First-principles data

r2SCAN ΔSCF on r2SCAN+rVV10 geometries run on hydroxylated β-Ga2O3(010) (5.8 terminal OH/nm², 5.8 bridging OH/nm²), Br atom (bonded to Ga of the surface; accepting 3 H bonds from O) of reacted HBr (split into Br (on Ga) and H (on O)), coverage = 0.73/nm2 (remark: its lab check passed, but had no case like this; other products may be lower) finished: Br 3d5/2 BE (vs. E_vac of the adsorbate-free surface, one-point calibration to experiment) = 73.68 eV